Simulation summary

crystal  theory  remark  result
amorphous Zr52Ba33Hf15 oxide  r2SCAN with HSE06's shift  a learned potential made the glass  calculated Tauc optical gap 5.24 eV; refractive index n at λ = 633 nm 2.008
GeAsTeSe glass (atomic ratio Ge:As:Te:Se = 18:23:7:52)  r2SCAN with HSE06's shift  a learned potential made the glass; this method failed a lab check: Tauc gap, between like materials  calculated Tauc optical gap 1.28 eV
Ta9.2Zr7.9Hf7.3Si7.3O68.2 glass  r2SCAN+rVV10  a learned potential made the glass  density 6.244 g/cm³; modulus of elasticity 95.9 GPa; mean coordination of the cations 5.55; mean bond length 1.991 Å; energy of formation from the elements -3.29 eV/atom
Si24.9B8.1Al2.1O65 glass  r2SCAN+rVV10  a learned potential made the glass  density 2.152 g/cm³; modulus of elasticity 52.1 GPa; mean coordination of the cations 3.76; mean bond length 1.581 Å; energy of formation from the elements -2.87 eV/atom
Al24.6Ta11O64.4 glass  r2SCAN with HSE06's shift  a learned potential made the glass  calculated Tauc optical gap 4.96 eV; refractive index n at λ = 633 nm 1.861
non-crystalline Hf-Ta-O (cation ratio Hf:Ta = 90:10)  DFT-r2SCAN  a learned potential made the glass  static relative permittivity εr 19.7
amorphous In65Sn24Ga11 oxide  r2SCAN+rVV10  a learned potential made the glass  density 6.651 g/cm³; modulus of elasticity 107 GPa; mean coordination of the cations 5.54; mean bond length 2.108 Å; energy of formation from the elements -1.80 eV/atom
amorphous Si66B21La7Zn6 oxide  r2SCAN+rVV10  a learned potential made the glass  density 2.627 g/cm³; modulus of elasticity 56.0 GPa; mean coordination of the cations 3.93; mean bond length 1.696 Å; energy of formation from the elements -2.88 eV/atom